Computed values

compound, symmetry, method, result
Mg-Pd-Bi compound MgPd2Bi, "Fm-3m, cubic", DFT (PBE), density 9.80 g/cm³; energy above competing phases 44 meV/atom; cohesive energy 3.34 eV/atom; states at Fermi level 0.32 per eV per atom
Hf3N2O4Sr, "P1, triclinic", r2SCAN meta-GGA, volume 13 Å³ per atom
ScIrZn2, Fm-3m, r2SCAN meta-GGA, net magnetic moment 0.0 μB per atom
Br3CoH3O, "P6_3, hexagonal", r2SCAN meta-GGA, volume 18 Å³ per atom
sodium indium gallium telluride (Na2InGaTe4), "I-42m, tetragonal", HSEsol, calculated band gap 1.1 eV
calcium lutetium ruthenium oxide (Ca2LuRuO6), "P1, triclinic", r2SCAN meta-GGA, density 6.05 g/cm³; cohesive energy 5.90 eV/atom
CaMgS2, P2/m, r2SCANh, calculated least direct gap 4.01 eV; density 2.31 g/cm³
L12-ordered NiPd3, -, r2SCAN meta-GGA, density 11.20 g/cm³; cohesive energy 4.21 eV/atom; states at Fermi level 1.29 per eV per atom
YNiO3, Pnma, r2SCAN meta-GGA, calculated least direct gap 0.41 eV
Mn5O8, C2/m, "a learned potential, harmonic, on a structure that the potential relaxed and DFT didn't", "lowest optical phonon at Γ (negative if imaginary) by a learned potential 180 cm⁻¹; highest phonon at Γ without the LO shift by a learned potential 668 cm⁻¹; lowest phonon among the waves that double the cell (negative if imaginary) by a learned potential 62 cm⁻¹; most imaginary phonon (negative, or 0 if there is none) by a learned potential 0 cm⁻¹; top of the phonon spectrum by a learned potential 688 cm⁻¹; mean phonon frequency by a learned potential 396 cm⁻¹"
layered perovskite La2Li2O10Ti3, -, r2SCAN+rVV10, net magnetic moment 0.0 μB per atom
sodium diselenide, "Amm2, orthorhombic", r2SCAN meta-GGA, volume 26 Å³ per atom